DFT results

[PET-OMat-S (machine-learned potential)] CoAuAl₃ in P3m1, #156: volume = 15.5 Å^3/atom
[PET-OMat-S (machine-learned potential)] ordered Hf₀.₅Zr₀.₅Si(010) slab in Pmc2₁, #26, 5.2 Å film: surface energy per unit area = 2.15 J m-2
[DFT (PBEsol)] Hf2Ti5N7 in P-1, Bi substituting for Ti (site 3 of 3), 1 in 10: DOS within ~0.4 eV of EF = 0.369 states/eV per atom
[PET-OMat-S+D3(BJ) (machine-learned potential)] Na₂PdC₂(112̄0) slab in P3̄m1, #164, 6.7 Å film: surface energy per unit area = 0.63 J m-2